Calculations on the reaction Hf-O-H* + Sn(NMe2)4 → Hf-O-Sn(NMe2)3* + HNMe2 (next cycle's ligand exchange; following O-H* + HfCl4 → O-HfCl3* + HCl and then O-HfCl3* + H2O → O-HfCl2(OH)* + HCl and then O-HfCl2(OH)* + H2O → O-HfCl(OH)2* + HCl and then O-HfCl(OH)2* + H2O → O-Hf(OH)3* + HCl; the grafted Hf is bonded to one O and one OH of the surface) on α-cristobalite SiO₂(101) surface with a single-silanol density of 4.9 nm⁻² (surface cell area 1.63 nm²) with r²SCAN+rVV10 yield a Bader net atomic charge on the reacting O atom, transition state of -1.30 e, a Bader net atomic charge on the reacting H atom, transition state of 0.57 e, a Bader net atomic charge on the reacting Sn atom, transition state of 2.21 e and a Bader net atomic charge on the reacting N atom, transition state of -1.19 e.

With r²SCAN+rVV10, we obtain for the reaction O-H* + Ru(EtCp)2 → O-Ru(EtCp)* + EtCpH (Ru(EtCp)2 = bis(ethylcyclopentadienyl)ruthenium) at a full inhibitor layer of (dimethylamino)trimethylsilane (bound by SiMe3(NMe2) + H* → SiC3H9* + C2H7N; 2.7 per nm²), less one molecule per cell, on amorphous Al2O3 with 7.2 OH per nm² (1.11 nm² cell) (remark: an unconfirmed saddle; one patch of a glass that a learned potential made; the slab has a lower form) a Bader net atomic charge of the reacting O at the saddle point of -1.38 e, a Bader net atomic charge of the reacting H at the saddle point of 0.33 e, a Bader net atomic charge of the reacting Ru at the saddle point of 0.86 e and a Bader net atomic charge of the reacting C at the saddle point of -0.15 e.

With r²SCAN+rVV10, we obtain for the etch step NF3(g) → 2 F (each on 1 Hf) + NF (on 1 O) (NF3 breaking its N-F bond) on bare amorphous HfO2 (1.19 nm² cell) (remark: one patch of a glass that a learned potential made) a QTAIM charge of the reacting O atom in the transition state of -1.29 e, a QTAIM charge of the reacting Hf atom in the transition state of 2.69 e, a QTAIM charge of the reacting N atom in the transition state of 0.89 e and a QTAIM charge of the reacting F atom in the transition state of -0.47 e.

With r²SCAN+rVV10, we obtain for the reaction O-H* + Ru(EtCp)2 → O-Ru(EtCp)* + EtCpH (Ru(EtCp)2 = bis(ethylcyclopentadienyl)ruthenium) on hydroxylated m-ZrO₂(-111), bridging OH coverage 4.5 nm⁻² (1.33 nm² surface unit cell) a Bader net atomic charge of the reacting O at the saddle point of -1.26 e, a Bader net atomic charge of the reacting H at the saddle point of 0.20 e and a Bader net atomic charge of the reacting Ru at the saddle point of 0.76 e.

With r²SCAN+rVV10, we obtain for the reaction O-H* + Hf(MeCp)2Me2 → O-Hf(MeCp)2Me* + CH4 (Hf(MeCp)2Me2 = dimethylbis(methylcyclopentadienyl)hafnium) on a-TiO₂ with an OH site density of 4.1 sites/nm² (1.46 nm² surface unit cell) (remark: one patch of a glass that a learned potential made) a Bader net atomic charge of the reacting O at the saddle point of -1.08 e, a Bader net atomic charge of the reacting H at the saddle point of 0.44 e, a Bader net atomic charge of the reacting Hf at the saddle point of 2.17 e and a Bader net atomic charge of the reacting C at the saddle point of -0.46 e.

Calculations on the reaction C6H9* + H2O → hexyne + OH* at a full inhibitor layer of 3-hexyne (bound by hexyne → C6H9* + ½ H2; 3.4 per nm²) on clean W(110) (1.48 nm² surface unit cell) with r²SCAN+rVV10 yield a Bader net atomic charge of the reacting O at the saddle point of -1.20 e and a Bader net atomic charge of the reacting H at the saddle point of 0.46 e.

With r²SCAN+rVV10, we obtain for the reaction O-H* + Ru(EtCp)2 → O-Ru(EtCp)* + EtCpH (Ru(EtCp)2 = bis(ethylcyclopentadienyl)ruthenium) on Cu₂O(100) with 5.6 bridging OH/nm² (model of native copper oxide) (1.43 nm² surface unit cell) a Bader net atomic charge of the reacting O at the saddle point of -1.12 e, a Bader net atomic charge of the reacting H at the saddle point of 0.39 e and a Bader net atomic charge of the reacting Ru at the saddle point of 0.77 e.

With r²SCAN+rVV10, we obtain for the etch step *IrO + *O → IrO2(g) (the Ir is an adatom, and takes O from the terrace) on Ir(111) with 1.0×10¹⁴ O/cm² on its terrace (surface unit cell of 1.02 nm²) a QTAIM charge of the reacting O atom in the transition state of -0.78 e.

With r²SCAN+rVV10, we obtain for the reaction [C6H15O3Si]* + Ru(tmm)(CO)3 → [C6H15O3Si]Ru(tmm)(CO)2* + CO (Ru(tmm)(CO)3 = tricarbonyl(trimethylenemethane)ruthenium) at a full inhibitor layer of trimethoxy(propyl)silane (bound by Si(nPr)(OMe)3 → SiC6H15O3* + ½ H2; 1.8 per nm²) on clean Pt(111) (1.67 nm² surface unit cell) (remark: an unconfirmed saddle) a Bader net atomic charge of the reacting O at the saddle point of -1.38 e, a Bader net atomic charge of the reacting Ru at the saddle point of 0.89 e and a Bader net atomic charge of the reacting C at the saddle point of 1.12 e.

With r²SCAN+rVV10, we obtain for the reaction C4H9S* → C4H8 + S* + H* at a full inhibitor layer of butanethiol (bound by BuSH + OH* → C4H9S* + H2O; 3.1 per nm²) on amorphous Ta2O5 with 4.7 OH per nm² (1.27 nm² cell) (remark: one patch of a glass that a learned potential made; the slab has a lower form) a Bader net atomic charge of the reacting O at the saddle point of -1.21 e, a Bader net atomic charge of the reacting S at the saddle point of -0.80 e and a Bader net atomic charge of the reacting H at the saddle point of 0.43 e.

Calculations on the reaction [C4H11O3Si]* + Ru(tmm)(CO)3 → [C4H11O3Si]Ru(tmm)(CO)2* + CO (Ru(tmm)(CO)3 = tricarbonyl(trimethylenemethane)ruthenium) at a full inhibitor layer of butyltrihydroxysilane (bound by Si(nBu)(OH)3 + NH2* → SiC4H11O3* + NH3; 3.4 per nm²) on a-Si₃N₄ with an areal density of 4.3 per nm² for NH₂ and 4.3 per nm² for NH (1.16 nm² surface unit cell) with r²SCAN+rVV10 (remark: one patch of a glass that a learned potential made; the slab has a lower form) yield a Bader net atomic charge of the reacting O at the saddle point of -1.46 e, a Bader net atomic charge of the reacting Ru at the saddle point of 0.87 e and a Bader net atomic charge of the reacting C at the saddle point of 1.06 e.